DFT results

- dried amorphous SiO2 substrate with exposed, strained silicon sites and 1.4 × 10¹⁴ free OH groups per cm², surface Si atom (bonded to 4 O, and to O of the adsorbate; 1.0 Å below the adsorbate-free surface's top heavy atom; one of 2 alike) beside intact adsorbed Si(nPr)(OMe)3, areal coverage of 0.69 per square nanometer: r2SCAN ΔSCF on r2SCAN+rVV10 geometries (remark: its lab check passed, but had no case like this; one small patch, and a learned potential made the glass; the surface is metastable, as it has a lower form) Si 2p3/2 XPS peak position on a binding-energy scale zeroed at the adsorbate-free surface's vacuum level and calibrated with one measured line 109.41 eV, XPS chemical shift of Si 2p3/2 from the substrate component 0.60 eV, Si 2p3/2 CLS in the initial-state approximation, relative to the substrate peak 0.84 eV, core-hole screening contribution to the Si 2p3/2 BE shift relative to the substrate signal -0.24 eV
- tungsten–thallium neutral-atom pair in isolation, head-on impact, CM-frame energies, lowest electronic state obtained: scalar-relativistic PBE0 (remark: not checked against measurements; lacks spin-orbit coupling, which matters here) minimum interatomic separation R_min in a collision at 1 eV 2.213 Å, minimum interatomic separation R_min in a collision at 3 eV 2.078 Å, minimum interatomic separation R_min in a collision at 10 eV 1.840 Å, minimum interatomic separation R_min in a collision at 30 eV 1.580 Å, minimum interatomic separation R_min in a collision at 100 eV 1.283 Å
- Σ17 (223)[1-10] symmetric tilt grain boundary in CsCl-type NiAl: r2SCAN + Landauer transport (remark: this method missed its lab check on pure metals' clean boundaries) specific resistance 0.632 fΩ m², mean electron reflectivity 40.3 %, Landauer conductance divided by cross-sectional area 0.6375 ×10¹⁵ S/m²
- OH-terminated amorphous Ta2O5 (4.7 groups/nm²) with Mo(CO)5* from Mo(CO)6 adsorption (CO given off as the byproduct), reaction Mo(CO)5* + H2 → Mo(CO)5(H2) (which leaves the surface), 1.27 nm² surface unit cell: r2SCAN+rVV10 (remark: one patch of a glass that a learned potential made; the slab has a lower form) Mo–H separation at the saddle point for the bond that forms 2.51 Å, d_TS(Mo–O) of the bond cleaved in the reaction 2.98 Å, lower limit of the transition-state imaginary frequency 140 cm-1, zero-point energy correction to the transition-state energy relative to the separated reactants 0.03 eV
- beryllium–copper neutral-atom pair in isolation, lowest electronic state obtained, classical binary collision, repulsive part of the potential only, energy in the centre-of-mass frame: scalar-relativistic r2SCAN (remark: not checked against measurements) diffusion cross section at 100 eV 1.69 Å², diffusion cross section at 300 eV 0.914 Å², diffusion cross section at 1000 eV 0.384 Å², diffusion cross section at 3000 eV 0.153 Å²
- Mg-Ta co-doped wurtzite GaN with 8.33% Mg and 4.17% Ta on the cation sites, zero pressure, one Ga42Mg4Ta2N48 SQS, single-domain state: r²SCAN (remark: not checked against measurements) stiffness tensor element c11 332 GPa, stiffness tensor element c12 127 GPa, stiffness tensor element c13 99 GPa, stiffness tensor element c33 351 GPa, stiffness tensor element c44 90 GPa
- clean α-Al2O3(0001) surface, surface O atom (bonded to 2 Al, and to Si of the adsorbate; 0.2 Å above the adsorbate-free surface's top heavy atom) beside reacted SiMeCl3 (split into CH3Cl2Si (on Al and O) and Cl (on Al)), areal coverage of 0.73 per square nanometer: r2SCAN+rVV10 (remark: other products may be lower) minimum bond distance r_min(O–Al) 1.88 Å, longest O–Al bond length 1.95 Å, length of the O-Si bond to the adsorbed species 1.65 Å
- amorphous In-Ga oxide (In:Ga = 2:1), Ga atom (bonded to 4 O at 1.80 to 1.89 Å) (the higher in coupling of 2 such), defect-free, quenched sample 1: r2SCAN with semicore states (remark: such values missed their lab check; a learned potential made the glass) quadrupole interaction constant C_Q of the ⁷¹Ga nucleus 20.9 MHz
- InGaZnO4 (indium gallium zinc oxide) (No. 10), (Li_Zn–F_O) defect complex, ordered Ga/Zn rows, defect charge 0, site: O, first shell: 1 × Zn at 1.98 Å, 3 × In at 2.15–2.17 Å: r²SCAN O Bader charge averaged over 3 atoms located 2.3 Å from the center of the defect -1.33 e, net Bader charge of one indium atom located 2.9 Å from the centre of the defect 1.95 e, In Bader charge averaged over 2 atoms located 3.0 Å from the center of the defect 1.95 e, net Bader charge of one oxygen atom located 3.2 Å from the centre of the defect -1.32 e, net Bader charge of one zinc atom located 3.4 Å from the centre of the defect 1.33 e, net Bader charge of one oxygen atom located 3.6 Å from the centre of the defect -1.27 e
- (In, Nb):HfO2, antipolar orthorhombic Pbca, In/(all cations) = 6.25%, Nb/(all cations) = 6.25%, relaxed lattice parameters and positions (zero stress), one Hf28In2Nb2O64 SQS, no configurational averaging: HSE06 on r2SCAN+rVV10 geometries (remark: not checked against measurements) theoretical band gap (counting any defect levels) 4.7 eV
- aqueous conversion of [Co(C3H5O3)(H2O)5]⁺ (octahedral, quartet, ligand bound by 1 carboxyl O, protonated at alcohol O) to [Co(C3H5O3)(H2O)4]⁺ (octahedral, quartet, ligand bound by 1 alcohol OH and 1 carboxyl O, protonated at coordinated alcohol O), balanced by liquid water; ligand, in any protonation state: L-lactate: ωB97M-V/SMD//B3LYP-D4 with 12 explicit outer waters and a learned potential's vibrations (remark: not checked against measurements; unsure by about 10 kJ/mol) standard-state Gibbs free energy change (25 °C) 3.0 kJ mol⁻¹
- gas-phase reaction Ge(iBu)4 → Ge(iBu)3 + iBu: a collision-limit estimate on ωB97M(2)//PBE0-D3(BJ) (remark: not checked against measurements) upper-limit estimate of log10(k_∞ / s⁻¹) at T = 200 °C -14.5, upper-limit estimate of log10(k_∞ / s⁻¹) at T = 300 °C -8.1, upper-limit estimate of log10(k_∞ / s⁻¹) at T = 400 °C -3.5
- gaseous CF3⁻, singlet, anion of: trifluoromethyl radical: ωB97X-D3(BJ) C–F distance (center to ligand) 1.429 Å, θ_F-C-F 100 degrees
- dissociative (e,2e) reaction of gas-phase CuH leading to H⁺ and atomic Cu: ωB97M-V//ωB97X-D3(BJ) (remark: not checked against measurements) thermodynamic energy threshold E_thr at 0 K 16.22 eV
- ligand exchange [ZrCl2(OH)2(H2O)2] + Cl⁻ + H⁺ ⇌ [ZrCl3(OH)(H2O)2] + H2O in water: ωB97M-V/SMD//B3LYP-D4 with 12 explicit outer waters plus a DLPNO-CCSD(T) correction found without them (remark: not checked against measurements, and ωB97M-V/SMD's mean absolute error on binding constants is 1.8 log units) decimal logarithm of the equilibrium constant K at 25 °C 2.0
- aqueous [Ru(NH3)(OH)(H2O)4]⁺, octahedral, singlet: ωB97M-V/SMD//B3LYP-D4 with no outer waters IAO-derived charge on the ruthenium atom 0.86 e, intrinsic atomic orbital charge on the ammonia ligand 0.25 e, mean IAO fragment charge per aquo ligand 0.15 e, q_IAO(OH ligand) -0.69 e, most positive IAO partial charge among the hydrogen atoms 0.431 e
- the reaction CNC(CH3)NCO* → CH3C(N)NC* + CO* on Ir(111): rev-vdW-DF2 transition-state N–C bond length for the bond being broken 2.06 Å, abs(ν_imag) at the TS, rigid slab 291 cm-1, net atomic Bader charges summed over the adsorbate in the transition state -0.71 e, ZPE correction to the forward barrier -0.07 eV
- pristine Mo(110), reaction Hf(NEtMe)4 → C12H31HfN4* + H* (by C-H scission; Hf(NEtMe)4 = tetrakis(ethylmethylamido)hafnium), in-plane cell area 1.12 nm², pressure of the gas 10 Pa: transition-state theory on r2SCAN+rVV10 (remark: this method missed its lab check on sticking probabilities; crowded by its periodic images) Arrhenius activation energy of the surface reaction starting from the adsorbed state at 250 °C 0.36 eV, log₁₀ of the Arrhenius prefactor for the surface reaction starting from the adsorbed state, in s⁻¹, at 250 °C 13.4, log10 of the rate constant from the adsorbed state in s⁻¹ at 250 °C 9.9, log10 of the reverse rate constant in s⁻¹ at 250 °C 4.3, log10 of the reaction probability at 250 °C 0.0
- GaSb (gallium(III) antimonide) (No. 216), perfect 0° (screw) dislocation, Burgers vector 1/2⟨110⟩, line along ⟨110⟩, core structure: glide set, reconstructed with a double period, dipole array with cores 21 Å apart: dielectric-dependent r2SCAN hybrid on r2SCAN geometries (remark: not checked against measurements) dislocation energy per unit length, including core and elastic contributions 0.664 eV/Å
- bare TiN(100) versus amorphous SiO2 with 4.1 OH per nm², initial uptake of bis(cyclopentadienyl)ruthenium after the inhibitor aniline (100 Pa; a layer with a one-molecule gap in each cell wherever it stays), precursor at 10 Pa: transition-state theory on rev-vdW-DF2//r2SCAN+rVV10 (no better than guessing on published processes) (remark: this method missed its lab check on sticking probabilities; first steps on ideal surfaces, not a film's selectivity; one patch of a glass that a learned potential made; the limits are for a further step that takes 1 s or no time; the slab has a lower form; this approach missed its lab check on selectivity; uptake on TiN(100) is rough) lower bound of log10 of the TiN(100)-to-SiO2 uptake-rate ratio at 150 °C 14.2, upper bound of the log10 uptake-rate ratio of TiN(100) to SiO2 at 150 °C 18.1
- one H2 molecule on free-standing graphene with a divacancy whose 4 rim atoms are replaced by N: RPBE-D3(0) on r2SCAN+rVV10 geometries (remark: r2SCAN+rVV10 missed its lab check on the few such cases measured; the molecule can also react with the sheet) ΔE_ads in the physisorption well (negative when bound) -0.116 eV
- Si(001) 2×1 surface without co-adsorbates, reaction SiH2* → Si* + H2(g) (elimination from an adsorbed fragment; the group's H leaves with one of its own H atoms) bridging neighbouring atoms of two dimers in one row (Si and Si), surface cell area 2.36 nm²: r2SCAN+rVV10 (remark: not checked against measurements; the reference surface relaxed to a lower form) reaction barrier 1.95 eV, activation energy of the reverse reaction starting from the adsorbed products 0.71 eV
- zinc-blende gallium monoarsenide, As_Ga, charge +1, spin 1/2, about Td symmetry, nucleus: As with 4 As at 2.53 to 2.54 Å, part of the defect, 2.53 Å from the atom with the most spin: r2SCAN on HSE06 geometries (remark: the isotropic part lacks core polarization; in a test radical the isotropic part was over 25% off the all-electron value) Fermi contact hyperfine constant of ⁷⁵As 2770 MHz, ⁷⁵As anisotropic hyperfine constant b (A∥ = a + 2b) 0.00 MHz
- reaction step from RhCl(PF3)2* and BH2* to Rh(PF3)2* and BH2Cl* on the Rh(111) facet: harmonic transition-state theory on r2SCAN+rVV10//rev-vdW-DF2 (remark: the same calculation in rev-vdW-DF2 missed its lab check on barriers; the slab's lower magnetic state isn't used; further bonds break past the saddle) log10 of the forward rate constant in site⁻¹ s⁻¹ at 200 °C and unit coverages 6.2, log10 of the forward rate constant in site⁻¹ s⁻¹ at 300 °C and unit coverages 7.3, log10 of the forward rate constant in site⁻¹ s⁻¹ at 400 °C and unit coverages 8.1, log10 of the backward rate constant in site⁻¹ s⁻¹ at 300 °C and unit coverages 10.9
- amorphous In-Ga-Zn oxide (In:Ga:Zn = 1:1:4), In atom (with a share of the trapped electrons; neighbours O at 2.17, 2.19, 2.20 and 2.42 Å; nearest metal Ga at 3.16 Å; 1.92 Å from the defect) at an O vacancy (charge 0; the missing O was bonded to 1 In, 1 Ga and 1 Zn; nearest metals In at 1.9 Å, Zn at 2.0 Å, Ga at 2.0 Å, Zn at 3.2 Å and Zn at 3.3 Å): r²SCAN (remark: not checked against measurements; a learned potential made the glass; it may ionize in a larger cell; with the core hole its sign may differ) initial-state ΔBE(In 1s) vs. the In mean in the defect-free film 0.13 eV, initial-state indium 1s core-electron binding energy minus that of the same atom without the defect 0.10 eV
- H at the (221)[1-10] Σ9 STGB of fcc Cu, interstitial dopant, areal concentration 5.21×10¹⁸ m⁻²: PBEsol + Landauer transport (remark: the same calculation in r2SCAN missed its lab check on pure metals' clean boundaries) change in specific resistance relative to the clean grain boundary 0.114 fΩ m², specific resistance 0.359 fΩ m², mean electron reflectivity 29.1 %, Landauer conductance divided by cross-sectional area 0.8089 ×10¹⁵ S/m²
- a shorted capacitor of polar (Pca21) Hf0.5Zr0.5O2 (001) between W(110) electrodes, 8 cation planes thick, ordered alloy, bcc W strained to fit the film, abrupt single-domain model, polarization counted from cubic fluorite, with Nb in place of all the outermost cations and 1/2 O added for each outermost cation at its top interface, polarized toward the top interface: r2SCAN+rVV10 (remark: not checked against measurements) out-of-plane polarization change ΔP_z from cubic fluorite to the film-center structure at zero field 55.2 μC/cm², electric flux density at the center of the film 55.1 μC/cm², out-of-plane lattice strain in the center of the film relative to bulk under the same in-plane strain -0.1 %, mean out-of-plane polar cation–anion displacement δ_z in the bulk crystal 0.29 Å
- gas-phase dissociative ionization e⁻ + GeH(NMe2) → GeH + NMe2⁺ + 2 e⁻: PBE0-D3(BJ)//ωB97X-D3(BJ) (remark: not checked against measurements; a ground state's spin is unsure; the ion is taken intact, though it has a lower isomer) thermodynamic energy threshold E_thr at 0 K 11.91 eV
- the reaction NiCp(NO)* → Ni(NO)* + (Cp)* on Ni-terminated δ-Ni2Si(100) (axes b < a < c): harmonic transition-state theory on optB88-vdW//rev-vdW-DF2 (remark: the same calculation in rev-vdW-DF2 missed its lab check on barriers) log10 of the forward rate coefficient in s⁻¹ at 200 °C 2.0, log10 of the forward rate coefficient in s⁻¹ at 300 °C 3.9, log10 of the forward rate coefficient in s⁻¹ at 400 °C 5.3, log10 of the backward rate constant in site⁻¹ s⁻¹ at 300 °C and unit coverages 4.4, log10 of the reactive sticking coefficient at 300 °C 0.0
- Mg-Ta co-doped wurtzite AlN with 25% Mg and 12.5% Ta on the cation sites, (0001) film, equibiaxial strain +3%, one SQS realization, cell contents Al30Mg12Ta6N48: HSE06 on r2SCAN+rVV10 geometries (remark: this method missed its lab check) theoretical band gap (counting any defect levels) 2.9 eV
- Si0.5Ge0.5(100)-(2×1) with the dangling bond of every dimer atom saturated by one H, C atom (in C2H5Zn; bonded to 3 H and C) of reacted ZnEt2 (split into C2H5Zn (on Ge) and C2H5 (on Si)), areal coverage of 0.82 per square nanometer: r2SCAN ΔSCF on r2SCAN+rVV10 geometries (remark: its lab check passed, but had no case like this; one random arrangement of the alloy; other products may be lower) C 1s XPS peak position on a binding-energy scale zeroed at the adsorbate-free surface's vacuum level and calibrated with one measured line 289.73 eV
- the gas-phase ligand exchange ZnCl2 + AlI3 → ZnClI + AlClI2: PW6B95-D3(BJ)//ωB97X-D3(BJ) (remark: not checked against measurements) ΔH_r(T = 298 K) -33.1 kJ mol⁻¹